Calculated properties

With PBE, we obtain for Pb4Zr2HfSnO12 [I4mm] an energy of formation of -2.2 eV per atom.
Calculations on ordered SnS1.75Se0.25 [No. 8] with PBE+D3 yield an energy of formation of -0.4 eV per atom.
With SevenNet-0+D3(BJ) (machine-learned potential), we obtain for TiCl4 [P2/c] an energy of formation of -1.7 eV per atom.
With PET-OMAD-S+D3(BJ) (machine-learned potential), we obtain for BiSb3Se4Te2 [No. 6] an energy of formation of -0.2 eV per atom.
Calculations on a freestanding sheet of VMoTe4 [No. 51] (layer number N = 1) with LDA (remark: doubtful: it includes the strain energy of another functional's geometry) yield an energy of formation of -0.1 eV per atom.
With PW91, we obtain for ordered Si0.625Ge0.375 [No. 8] (remark: doubtful: it includes the strain energy of another functional's geometry) an energy of formation of 0.1 eV per atom.
With PBE, we obtain for Ga2AlAs2Sb [No. 1] an energy of formation of -0.3 eV per atom.
Calculations on ZrTiRe4 [P63mc] with PET-OMat-S (machine-learned potential) yield an energy of formation of -0.3 eV per atom.